Sr₂ScBiO₆ (space group R3̄) by GGA-PBEsol → mass density 6.365 g/cc, average nearest-neighbor distance 2.165 angstrom, lattice constant a 5.817 angstrom, unit-cell parameter c 14.03 angstrom, avg. NN distance at the Sr site (12 neighbors) 2.908 angstrom
ordered Mg₀.₅Zn₀.₅Se (space group Pmc2₁) by r²SCAN → mass density 4.192 g/cc, average nearest-neighbor distance 2.485 angstrom, lattice constant a 4.099 angstrom, unit cell dimension b 7.134 angstrom, unit-cell parameter c 6.708 angstrom, avg. NN distance at the Se site (4 neighbors) 2.517 angstrom
Pt₃In (space group P6₃/mmc) by r²SCAN → mass density 17.88 g/cc, average nearest-neighbor distance 2.815 angstrom, lattice constant a 5.703 angstrom, unit-cell parameter c 4.618 angstrom, d_min(Pt–any atom) 2.803 angstrom [lab value: Pt3In (yixunite, Pm-3m): density = 18.33 g/cm³ (given as specific gravity)]
Al₂B₃P₅ (space group Imm2) by r²SCAN → mass density 2.710 g/cc, average nearest-neighbor distance 2.046 angstrom, lattice constant a 3.427 angstrom, unit cell dimension b 17.72 angstrom, unit-cell parameter c 4.868 angstrom, avg. NN distance at the Al site (4 neighbors) 2.311 angstrom
FrPtF₆ (space group R3̄m), (0001) plane strained biaxially by +1% by r²SCAN → mass density 5.747 g/cc, average nearest-neighbor distance 2.073 angstrom, minimum first-shell distance around F 1.900 angstrom, largest F–ligand distance in the first coordination shell 1.900 angstrom
RePt₃ (space group I4/mmm) by r²SCAN → mass density 21.43 g/cc, average nearest-neighbor distance 2.743 angstrom, lattice constant a 3.879 angstrom, unit-cell parameter c 7.946 angstrom, avg. NN distance at the Re site (12 neighbors) 2.765 angstrom
Sr₂Co₆Al₃Ga (space group P6̄m2) by r²SCAN → mass density 5.747 g/cc, average nearest-neighbor distance 2.578 angstrom, lattice constant a 5.483 angstrom, unit-cell parameter c 7.540 angstrom, average distance between Ga and its 6 nearest neighbours 2.460 angstrom, average distance between Al and its 6 nearest neighbours 2.462 angstrom
PbSnO₃ (space group C2/m) by HSE → mass density 8.255 g/cc, average nearest-neighbor distance 2.076 angstrom, lattice constant a 10.77 angstrom, unit cell dimension b 4.027 angstrom, unit-cell parameter c 6.993 angstrom, β angle of the conventional unit cell 97.30 deg [lab value: PbSnO3 (phase not stated): density = 8.1 g/cm³]
In₅AlSb₄As₂ (space group P3m1) by r²SCAN → mass density 5.359 g/cc, average nearest-neighbor distance 2.718 angstrom, lattice constant a 4.471 angstrom, unit-cell parameter c 22.16 angstrom, avg. NN distance at the Sb site (4 neighbors) 2.790 angstrom
Sn₇PbO₁₂ (space group P1) by r²SCAN → mass density 7.110 g/cc, average nearest-neighbor distance 2.094 angstrom, lattice constant a 5.452 angstrom, unit cell dimension b 7.437 angstrom, unit-cell parameter c 7.795 angstrom, average distance between Pb and its 6 nearest neighbours 2.205 angstrom
SrCa2Ag (space group P4mm) by r²SCAN → mass density 3.145 g/cc, average nearest-neighbor distance 3.410 angstrom, lattice constant a 3.856 angstrom, unit-cell parameter c 9.789 angstrom, avg. NN distance at the Ag site (8 neighbors) 3.294 angstrom
Li4AgAu3S4 (space group C2/m) by r²SCAN → mass density 6.179 g/cc, average nearest-neighbor distance 2.376 angstrom, lattice constant a 12.72 angstrom, unit cell dimension b 6.691 angstrom, unit-cell parameter c 6.062 angstrom, β angle of the conventional unit cell 117.1 deg
Sr₃La₄O₉ (space group R3) by HSE → mass density 5.383 g/cc, average nearest-neighbor distance 2.366 angstrom, lattice constant a 6.203 angstrom, unit-cell parameter c 26.73 angstrom, avg. NN distance at the La site (6 neighbors) 2.448 angstrom
Nb₄PdAg (space group Cmmm) by r²SCAN → mass density 9.459 g/cc, average nearest-neighbor distance 2.784 angstrom, lattice constant a 3.505 angstrom, unit cell dimension b 13.57 angstrom, unit-cell parameter c 4.327 angstrom, avg. NN distance at the Nb site (12 neighbors) 2.927 angstrom
AgPbP (space group R3m) by HSE → mass density 6.438 g/cc, average nearest-neighbor distance 2.475 angstrom, lattice constant a 4.018 angstrom, unit-cell parameter c 19.16 angstrom, avg. NN distance at the Pb site (4 neighbors) 2.661 angstrom
Zr₂Si₃C₄Ge (space group I4̄m2) by r²SCAN → mass density 4.442 g/cc, average nearest-neighbor distance 2.028 angstrom, lattice constant a 3.380 angstrom, unit-cell parameter c 25.35 angstrom, avg. NN distance at the Zr site (4 neighbors) 2.180 angstrom